{"compound": "amorphous SiO2 with 4.1 OH per nm²", "system": "tricarbonyl(trimethylenemethane)ruthenium adsorbed on a full inhibitor layer of HCOOH (bound by HCOOH + OH* → CHO2* + H2O; 4.1 per nm²), less one molecule per cell,, 1.45 nm² cell", "method": "rev-vdW-DF2//r2SCAN+rVV10", "remark": "not checked against measurements; one patch of a glass that a learned potential made; the slab has a lower form", "molecular adsorption energy (negative if bound) [eV]": -0.46}